Calculated properties

monoclinic Rb2NaUTe4 (P2/m) by r2SCAN+rVV10 shifted to the HSE06 gap -> calculated onset energy in excess of the band gap Eg 0.08 eV, optical absorption edge at 10 μm⁻¹ (direct transitions only) 1.70 eV, direct contribution to the absorption coefficient at 589 nm 17 per μm, ideal solar cell efficiency for a 0.5 μm thick absorber with direct absorption only 28.2 %
La2ScZn3Ga4 (P-4m2) by r²SCAN -> principal EFG component Vzz at the La site -6.93 ×10²¹ V/m², asymmetry parameter η of the La EFG tensor 0.91, absolute value of eQV_zz/h at the lanthanum nucleus 34.5 MHz, highest pure quadrupole resonance frequency of lanthanum 6.73 MHz, principal EFG component Vzz at the Sc site -1.80 ×10²¹ V/m², asymmetry parameter η of the Sc EFG tensor 0.00